Computed values

At the LDA level, Cu2MnSn (Cmcm, orthorhombic) shows a calculated energy gap of 0.0 eV. According to HSE06@PBE, hexagonal Ge2Sb2Te5 (P-3m1, trigonal) (at the lattice parameters of Ge2Bi2Te5) has a calculated energy gap of 0.8 eV. In the lab, unstrained Ge2Sb2Te5 (hexagonal, P-3m1) shows an optical gap of 0.5 eV.